DFT results

We ran LDA on GaPdLi2 (110) in F-43m, #216 (d_slab = 6.4 Å) and found that its computed band gap is 0.00 eV. When the (100) surface of In2TeS in Pmn21 (6.4 Å film) is calculated with PBEsol, the ionization potential is 5.31 eV. When SnZnN2 (100) in Pca2_1, #29 (d_slab = 14.8 Å) is calculated with HSE06, the computed smallest direct gap is 0.744 eV. We ran PBE on WC-type NbN in P-6m2 (remark: doubtful: it includes the strain energy of another functional's geometry) and found that its formation energy is -1.12 eV per atom. As measured, NbN (phase not stated) has a formation enthalpy of -59 kcal/mol (298 K). We ran r2SCAN on Se-site Cl in Zr2As3Se in P4mm, #99 (sublattice concentration 1/4) and found that its lattice constant a is 3.818 Å, its lattice constant c is 8.043 Å, its mean distance from the doped site to its 5 nearest neighbours is 2.902 Å and its change in volume per atom is -0.026 %. When a (110) film of GaAlN2 (about 8 Å thick ({100} on the underlying cubic axes), with Y for the outermost Al) is calculated with r2SCAN (remark: doubtful), the work function is 1.90 eV. When rutile RuO2 (001) (d_slab = 6.2 Å) is calculated with optB88-vdW, the surface energy is 2.04 J/m². We ran PBE on FeBC (10-10) in P6_3mc, #186 (d_slab = 9.4 Å) (remark: doubtful: the cells may differ in a second way, such as a distortion that only some of them made, so their differences needn't come from the stated change) and found that its work function is 4.19 eV.